- aqueous [In(CH2N5)(CH3N5)(OH)(H2O)3]⁺, octahedral, singlet, ligand bound by 2 ring N, protonated at ring N; ligand, in any protonation state: 5-aminotetrazolate: B3LYP-D4/C-PCM with no outer waters length of the O–H bond to the most positive H atom 0.973 Å, zero-point energy 542.5 kJ/mol, coordination number of indium 6
- a-Ta2O5 with a surface OH coverage of 4.7 per nm², reaction O-H* + Ru(EtCp)2 → O-Ru(EtCp)* + EtCpH (Ru(EtCp)2 = bis(ethylcyclopentadienyl)ruthenium) at a full inhibitor layer of butanethiol (bound by BuSH + OH* → C4H9S* + H2O; 3.1 per nm²), 10 Pa gas pressure, 1.27 nm² cell: transition-state theory on ωB97M-V//r2SCAN+rVV10 (remark: not checked against measurements; from a constrained structure, not a true saddle; one patch of a glass that a learned potential made; the slab has a lower form; with estimated vibrations) activation energy of the reaction from the adsorbed state, from the local Arrhenius slope at 250 °C 1.65 eV, log10 of the rate constant from the adsorbed state in s⁻¹ at 250 °C -3.8, log10 of the fraction of impinging molecules that react at 250 °C -13.9
- 6-fold site of α-AlF3(01-12), ligand transfer F* + AlCl(CH3)2 → Cl* + AlF(CH3)2, which hands Cl to a top Al atom (originally bonded to 6 F), 1.92 nm² supercell: transition-state theory on rev-vdW-DF2//r2SCAN+rVV10 (remark: r2SCAN+rVV10 missed its lab check on barriers; a higher saddle may lie on the way; a lower path may exist; the products lie above the transition state) lg(k/s⁻¹) at 150 °C, reactant already adsorbed -1.4, lg(k/s⁻¹) at 250 °C, reactant already adsorbed 1.2, lg(k/s⁻¹) at 350 °C, reactant already adsorbed 3.0
- amorphous form of InGaZnO4, Zn atom (bonded to 5 O; 3.81 Å from the defect) at an O vacancy holding one H (charge -1; as H on metal; the missing O was bonded to 1 In and 3 Ga; nearest metals Ga at 2.0 Å, Ga at 2.2 Å, Ga at 2.5 Å, In at 2.5 Å and In at 2.9 Å): r2SCAN (remark: such values missed their lab check; a learned potential made the glass; metals trap two of the electrons, and in HSE06 such forms are almost never as stable as charge +1) ⁶⁷Zn NMR quadrupolar coupling parameter C_Q 16.5 MHz, η (EFG) 0.85
- the first intermediate in the aqueous cleavage of the Al-N bond of Al(OH)2(H2O)-NHAl(OH)2(H2O) (a cluster model of AlN) by two HF, 3 further explicit waters, etchant at 1 mol/L, its parts already together, a path on which the metal first binds the new group; at this point: with the bond whole and a new group other than water on the metal: B3LYP-D4/C-PCM r(Al–N_leaving) 1.936 Å, new-bond length d(Al–F) 1.720 Å, ∠(new ligand–central atom–leaving group) 114 °
- La-substituted polar orthorhombic Hf0.5Zr0.5O2 with La on 6.25% of cation sites and 1.56% of the O sites vacant to compensate it, -1% biaxially strained (111) film, disorder represented by a single Hf15Zr15La2O63 SQS, concerted polarization flip via Pbcm as the oxygens pass between cations from one side of their plane to the other: r2SCAN (remark: the same calculation in r2SCAN+rVV10 missed its lab check; real films switch at far lower fields) ideal coercive field from the steepest point of the switching energy profile, forward 16.6 MV/cm, intrinsic switching field from the maximum slope of the energy path, backward 16.0 MV/cm
- amorphous Al2O3 surface at a coverage of 7.2 OH per nm², surface O atom (bonded to H and Al, and to W of the adsorbate; 0.6 Å below the adsorbate-free surface's top heavy atom) beside reacted W(NtBu)2(NMe2)2 (turned into C12H31N4W (with H from the slab, on O)), adsorption density 0.45 nm⁻²: r2SCAN ΔSCF on r2SCAN+rVV10 geometries (remark: its lab check passed, but had no case like this; one small patch, and a learned potential made the glass; the surface is metastable, as it has a lower form; other products may be lower) O 1s BE (vs. E_vac of the adsorbate-free surface, one-point calibration to experiment) 537.14 eV, binding energy offset of the oxygen 1s photoemission peak from the substrate's own peak 1.11 eV, O 1s BE shift from the substrate line (initial-state part only) 0.83 eV, O 1s core-level shift from the substrate line (final-state part only) 0.28 eV
- HCHO/Mo(321): detailed balance with unit sticking on optB88-vdW//rev-vdW-DF2 (remark: the same calculation in rev-vdW-DF2 missed its lab check on binding energies) log10 of the rate constant for desorption in s⁻¹ at 200 °C -8.5, log10 of the rate constant for desorption in s⁻¹ at 300 °C -4.0, log10 of the rate constant for desorption in s⁻¹ at 400 °C -0.9
- AlMe3 adsorbed on Si(100)-(2×1), with one NH2 and one H on each dimer, and every NH2 on the same side of the row, molecular adsorption, coverage 0.85 nm⁻²: HSE06-D3//r2SCAN+rVV10 (remark: not checked against measurements; counts from the monomer, though the vapour can be largely dimers) E_ads (negative for stable adsorption) -1.42 eV
- gaseous GaCl3(C2H4)⁻, doublet, anion of: trichloro(ethylene)gallium: ωB97X-D3(BJ) Hirshfeld partial charge on gallium 0.36 e, charge on each chlorine atom by Hirshfeld partitioning -0.35 e, ethylene ligand charge (Hirshfeld) -0.30 e, Hirshfeld spin population ρ_spin(Ga) 0.08, unpaired spin population on each chlorine from Hirshfeld analysis 0.01, Hirshfeld spin population on the ethylene ligand 0.88
- single Hf dopant replacing a host atom 4.0 Å under the Rh(110) surface: rev-vdW-DF2 signed vertical distance of Hf above the clean slab's top atoms -3.86 Å, deviation of the hafnium atom from the regular lattice position 0.09 Å, nearest-neighbor Hf–Rh distance 2.69 Å, net Bader charge of Hf 1.58 e, max. host atom displacement 0.11 Å
- SiGe (space group F-43m), struck Ge lattice atom, [-0.2 -1 -0.57] recoil in a 144-atom cell at 0 K, 4-fold Si coordination, launched 29° from the vector to a bonded neighbour, initial line of flight passing 1.2 Å from the Si atom 2.1 Å ahead: r2SCAN molecular dynamics (remark: not checked against measurements; from the kinematics of one head-on collision with a free atom) lowest H ion impact energy that can deliver the threshold recoil for any residual damage 400 eV, lowest He ion impact energy that can deliver the threshold recoil for any residual damage 109 eV, lowest B ion impact energy that can deliver the threshold recoil for any residual damage 47.9 eV, lowest F ion impact energy that can deliver the threshold recoil for any residual damage 32.9 eV, lowest Ar ion impact energy that can deliver the threshold recoil for any residual damage 23.6 eV, lowest As ion impact energy that can deliver the threshold recoil for any residual damage 21.6 eV
- the gas-phase dissociation GeMe2Cl⁻ → GeMeCl + CH3⁻: ωB97M-V//ωB97X-D3(BJ) (remark: not checked against measurements) dissociation energy at 0 K 3.66 eV
- the gas-phase dissociative electron attachment e⁻ + MgF(NH2) → MgF⁻ + NH2: ωB97M-V//ωB97X-D3(BJ) (remark: not checked against measurements) minimum energy thermochemically required for the reaction at 0 K 2.18 eV
- polar orthorhombic (Pca21) HfO2, (011) film at -2% biaxial strain, uniform polarization reversal with oxygen crossing the cation planes, through Pbcm: r2SCAN (remark: the same calculation in r2SCAN+rVV10 missed its lab check; real films switch at far lower fields) ideal coercive field from the steepest point of the switching energy profile, forward 18.5 MV/cm, intrinsic switching field from the maximum slope of the energy path, backward 18.5 MV/cm
- polar orthorhombic (Pca21) ZrO2 with Sm on 6.25% of the cation sites and compensating vacancies on 1.56% of the O sites, stress-free, one quasi-random Zr30Sm2O63 cell, single domain, axis 1 the long one and 3 along the polarization as counted from fluorite: PBEsol (remark: not checked against measurements) stiffness tensor element c11 341 GPa, stiffness tensor element c22 355 GPa, stiffness tensor element c33 349 GPa, stiffness tensor element c23 121 GPa, stiffness tensor element c13 111 GPa, stiffness tensor element c12 140 GPa